Computed values

HSE06 run on HfZrO4 [Cmmm], interstitial Pd (remark: a lower state may be missing; less sure for a partly filled d or f shell; the host's gap may be too narrow; this method missed its lab check) finished: (0/+1) charge transition level above the VBM = 2.93 eV, (0/+1) charge transition level below the CBM = 2.43 eV, (−2/0) charge transition level above the VBM = 4.73 eV, (−2/0) charge transition level below the CBM = 0.63 eV
DD-r2SCAN run on monoclinic HfO₂ [P2₁/c, no. 14], Si_Hf-Ti_Hf complex, charge-state-specific ground-state geometry (remark: its two charges lie on unlike sites or axes; not checked against measurements) finished: (−1/0) charge transition level above the VBM = 4.04 eV, linear pressure coefficient of ε(0/-1) − E_VBM = 27 meV/GPa, ∂(E_CBM − ε(0/-1))/∂P = -19 meV/GPa
DD-RSH-CAM run on molybdenite (MoS₂) [P6₃/mmc, no. 194], Cu_Mo (remark: less sure for a partly filled d or f shell; this method missed its lab check) finished: (−1/0) charge transition level above the VBM = 0.34 eV, (−1/0) charge transition level below the CBM = 1.03 eV, (−2/−1) charge transition level above the VBM = 1.00 eV, (−2/−1) charge transition level below the CBM = 0.37 eV
HSE06 run on baddeleyite (ZrO₂), Cl_O-Ga_Zr complex, charge-state-specific ground-state geometry (remark: not checked against measurements) finished: (−2/0) charge transition level above the VBM = 5.04 eV, linear pressure coefficient of ε(0/-2) − E_VBM = 3 meV/GPa, ∂(E_CBM − ε(0/-2))/∂P = -6 meV/GPa
r²SCAN run on 4H-SiC [P6₃mc, no. 186], Mg_Si-Mg_Si complex, hk configuration on the Si sublattice, M = 2 μB (q = 0) and 3 μB (q = -1), metastable geometry in the 0 charge state (remark: may be a broken-symmetry spin state; the spin is unsure; this method missed its lab check) finished: (−1/0) charge transition level above the VBM = 0.40 eV, (−1/0) charge transition level below the CBM = 2.21 eV
HSE06 run on low quartz (SiO₂), Zr_Si-Hᵢ complex, spin magnetic moments of 0 and 1 μB in charge states +1 and 0, respectively (remark: one charge is never the lowest (negative U)) finished: (0/+1) charge transition level above the VBM = 5.61 eV, (0/+1) charge transition level below the CBM = 2.21 eV
r2SCAN with HSE06 band edges run on ordered Ga₀.₇₅Al₀.₂₅P [P4̄3m, no. 215], I_P, alloy with an ordered atomic arrangement finished: (0/+2) charge transition level above the VBM = 1.75 eV, (0/+2) charge transition level below the CBM = 0.54 eV
r2SCAN+rVV10 + spin-orbit coupling run on niobium adatom on a free-standing trigonal-prismatic (2H) WSe₂ monolayer (remark: the same atoms are lower as another defect; such values missed their lab check) finished: (−1/0) charge transition level above the VBM = 1.39 eV, (−1/0) charge transition level below the CBM = 0.02 eV, charge-state transition energy E(0/-1) on the absolute vacuum scale = -3.70 eV
G₀W₀@r2SCAN + r2SCAN+rVV10 relaxation energies run on zinc-blende CdTe [F-43m], Ge on Cd's site (remark: spin-orbit coupling matters here, and is left out; not converged with the cell's size; not checked against measurements) finished: (+1/+2) charge transition level above the VBM = 0.60 eV, (0/+1) charge transition level above the VBM = 0.88 eV; vs measured: CdTe (F-43m): defect level below the conduction band = 0.95 eV (for Ge, deep donor, Cd site)
HSE06 run on zinc-blende GaAs [F-43m], Sn on Ga's site next to a vacancy of Ga, net spin 2 μB at charge 0 and 1 μB at charge -1 finished: (−1/0) charge transition level above the VBM = 0.30 eV, (−1/0) charge transition level below the CBM = 1.05 eV
HSE06 run on α-Al₂O₃, Mg_Al-N_O complex, charge-state-specific ground-state geometry (remark: not checked against measurements) finished: (0/+1) charge transition level above the VBM = 1.62 eV, linear pressure coefficient of ε(+1/0) − E_VBM = -8 meV/GPa, ∂(E_CBM − ε(+1/0))/∂P = 59 meV/GPa
HSE06 run on α-AlF₃, S_F (remark: an unsure finite-size correction; the carriers may be the host's own; a charge may not be stable; the host's gap may be too narrow; not checked against measurements) finished: (+3/+5) charge transition level above the VBM = 1.08 eV, (+3/+5) charge transition level below the CBM = 9.46 eV
r2SCAN with HSE06 band edges + a polaron self-interaction correction run on Si₂CN₄ [Aea2, no. 41], Sc_Si (remark: less sure for a partly filled d or f shell; the host's gap may be too narrow; this method missed its lab check) finished: (−1/0) charge transition level above the VBM = 1.35 eV, (−1/0) charge transition level below the CBM = 4.42 eV
r2SCAN with HSE06 band edges run on alpha-BeO, Feᵢ (remark: a lower state may be missing; less sure for a partly filled d or f shell; an unsure finite-size correction; the host's gap may be too narrow; the guest may have taken a host atom's site) finished: (+2/+3) charge transition level above the VBM = 1.92 eV, (+2/+3) charge transition level below the CBM = 7.65 eV
r²SCAN run on beta-Ga₂O₃ [C2/m, no. 12], Ca_Ga-V_O complex, charge-state-specific ground-state geometry (remark: its two charges lie on unlike sites or axes; not checked against measurements) finished: (−1/+1) charge transition level above the VBM = 2.11 eV, linear pressure coefficient of ε(+1/-1) − E_VBM = -7 meV/GPa, ∂(E_CBM − ε(+1/-1))/∂P = 52 meV/GPa
HSE06 run on tetragonal BaTiO₃ [P4mm, no. 99], Pᵢ (remark: the perfect host is probably unstable at 0 K; a lower state may be missing; not converged with the cell's size; a charge may not be stable; the host's gap is unsure; this method missed its lab check) finished: (−1/+2) charge transition level above the VBM = 3.34 eV, (−1/+2) charge transition level below the CBM = 0.00 eV
G₀W₀@r2SCAN + r2SCAN relaxation energies run on ordered ZnSe₀.₂₅S₀.₇₅ [P4̄3m, no. 215], Ge_S, alloy with an ordered atomic arrangement (remark: the host's gap may be too narrow; not converged with the cell's size; not checked against measurements) finished: (−2/−1) charge transition level above the VBM = 2.83 eV
r²SCAN run on rutile TiO2 [P42/mnm], Hg on Ti's site, net spin 0 μB at charge +2 and 1 μB at charge +1 (remark: one charge is never the lowest (negative U); depends on the cell's size; this method missed its lab check) finished: (+1/+2) charge transition level above the VBM = 0.41 eV, (+1/+2) charge transition level below the CBM = 1.80 eV
DD-RSH-CAM run on cristobalite-like GeSe2 [I-42d], interstitial Ta (remark: a lower state may be missing; spin-orbit coupling matters here, and is left out; less sure for a partly filled d or f shell; a charge may not be stable; this method missed its lab check) finished: (−4/−3) charge transition level above the VBM = 2.71 eV, (−4/−3) charge transition level below the CBM = 0.14 eV
DD-RSH-CAM run on ordered In₀.₅Al₀.₅P [P4̄m2, no. 115], Al-site vanadium (remark: less sure for a partly filled d or f shell; this method missed its lab check) finished: (−1/0) charge transition level above the VBM = 1.45 eV, (−1/0) charge transition level below the CBM = 0.92 eV
DD-PBE0 on r2SCAN geometries run on single Ge interstitial in amorphous SiOₓ, x = 1.5, most stable site in each amorphous cell, cell-averaged (remark: not checked against measurements; the glass is a bond-switching model; charge or spin leaves the guest in some cells) finished: (+1/+2) charge transition level above the VBM = 1.05 eV, (0/+1) charge transition level above the VBM = 1.78 eV
HISS run on GaN, Fe_Ga-V_N complex, spin magnetic moments of 4 and 3 μB in charge states 0 and -1, respectively (remark: this method missed its lab check) finished: (−1/0) charge transition level above the VBM = 3.33 eV, (−1/0) charge transition level below the CBM = 0.73 eV
DD-RSH-CAM run on Ge4SeS3 [P-1], Re on Ge's site, an ordered alloy, on the 2i site with 2 S + 1 Se neighbours at a mean 2.48 Å (remark: spin-orbit coupling matters here, and is left out; less sure for a partly filled d or f shell) finished: (0/+1) charge transition level above the VBM = 0.37 eV, (0/+1) charge transition level below the CBM = 1.20 eV, (−1/0) charge transition level above the VBM = 0.72 eV, (−1/0) charge transition level below the CBM = 0.85 eV
DD-r2SCAN run on C [Fd-3m], W on C's site, net spin 0 μB at charge -2 and 1 μB at charge -3 (remark: an unsure charge correction) finished: (−3/−2) charge transition level above the VBM = 5.28 eV, (−3/−2) charge transition level below the CBM = 0.30 eV
r2SCAN+rVV10 + spin-orbit coupling run on zirconium adatom on a free-standing trigonal-prismatic (2H) MoTe₂ monolayer (remark: the same atoms are lower as another defect; such values missed their lab check) finished: (−1/0) charge transition level above the VBM = 1.10 eV, (−1/0) charge transition level below the CBM = -0.06 eV, charge-state transition energy E(0/-1) on the absolute vacuum scale = -3.85 eV